Simulation summary

crystal; case; theory; remark; log10 of the net rate per site in s⁻¹ at 150 °C, ignoring competing reactions; log10 of the net rate per site in s⁻¹ at 250 °C, ignoring competing reactions; log10 of the net rate per site in s⁻¹ at 350 °C, ignoring competing reactions; log10 of the net rate per site in s⁻¹ at 450 °C, ignoring competing reactions
Si(100)-(2×1), with one OH and one H on each dimer, and every OH on the same side of the row; reaction O-H* + Hf(MeCp)2Me(OMe) → O-Hf(MeCp)2(OMe)* + CH4 (Hf(MeCp)2Me(OMe) = methoxo(methyl)bis(methylcyclopentadienyl)hafnium), 1.18 nm² cell, gas at 10 Pa; transition-state theory on rev-vdW-DF2//r2SCAN+rVV10; "this method missed its lab check on sticking probabilities; with estimated vibrations"; -2.0; -2.7; -3.2; -3.5